Formula, Space group, System, Theory, Remark, Result, measured
Ba3Ti2SnO9, No. 25, "ε_[010] = +4.5%, uniaxial", PBEsol, -, effective mass of electrons 0.58 m0, -
Sr6Y2Fe4O15, C2, -, r2SCAN, -, magnetization M 0.00 μB per atom, -
La3FeAl2O9, No. 123, -, PBE, -, average DOS within approximately ±0.4 eV of the Fermi level 0.194 states/eV per atom, -
Pb3MgSnS5, No. 107, with the lattice vectors of Pb3CdSnS5, PBEsol, -, average nearest-neighbor distance 2.695 angstrom; average Mg-site bond length (6 nearest neighbors) 2.779 angstrom, -
awaruite (FeNi3), -, -, SevenNet-l3i5 (machine-learned potential), -, enthalpy of formation -0.09 eV/atom, -
SiO2, P213, "+2.4% uniaxial strain along [110], other dimensions held", PET-OMat-S+D3(BJ) (machine-learned potential), -, "strain-induced change in total energy -2.953 meV/atom; σ (uniaxial, tension positive) 1.648 GPa", -
In2Al3As3Sb2, No. 160, -, MACE-MPA-0 (machine-learned potential), -, incompressibility 52 GPa, -
hexagonal close-packed Zn, -, "ε_[0001] = -1%, uniaxial", PBEsol, -, a-axis length 2.613 angstrom; c-axis lattice parameter 4.749 angstrom; density 7.735 g/cm³; average nearest-neighbor distance 2.613 angstrom; shortest center-to-vertex distance in the Zn coordination polyhedron 2.613 angstrom; maximum distance from Zn to its first-shell neighbors 2.813 angstrom, "unstrained Zn (P63/mmc): a = 2.665, c = 4.947 Å (293 K); unstrained Zn (hcp, P63/mmc): density = 7.14 g/cm³ (293 K)"
Ge2SiN4, No. 11, +0.75% (001) biaxial strain, PBEsol, -, a-axis length 7.937 angstrom; unit-cell parameter b 3.044 angstrom; c-axis lattice parameter 7.891 angstrom; density 4.608 g/cm³; average nearest-neighbor distance 1.782 angstrom; shortest center-to-vertex distance in the N coordination polyhedron 1.731 angstrom, -
AuScHg2, No. 225, -, PBEsol, -, average DOS within approximately ±0.2 eV of the Fermi level 0.360 states/eV per atom; mean Fermi speed 7.729 10⁵ m/s, -
Nb2CN, P4/mmm, -, r2SCAN, -, volume per atom 11.0 Å³ per atom, -
MgZnO2, R3m, -0.75% biaxial strain in the (10-10) plane, rigid-ion Morse (force field), without LO-TO splitting, ω_max(Γ) 653 cm^-1, -